Q: What does r2SCAN, without spin-orbit coupling, over all directions give for AlBeMgCuS4 (space group Pc, #7)?
A: The mean electron mass is 0.44 electron masses.

Q: What does HSE06 give for BeP2 (space group C2/c)?
A: The theoretical least direct gap is 1.64 eV.

Task: estimate the HSE06 result for Sc2Si2Te3Se2S (space group P1, #1).
Answer: theoretical least direct gap 1.89 eV and theoretical band gap with spin-orbit coupling 1.51 eV

Q: What does r2SCAN give for BeCo47Si23B (space group Pm, #6)?
A: The density is 7.65 g/cm³, the energy above competing phases is 32 meV/atom, the cohesive energy is 5.01 eV/atom and the states at Fermi level is 0.47 per eV per atom.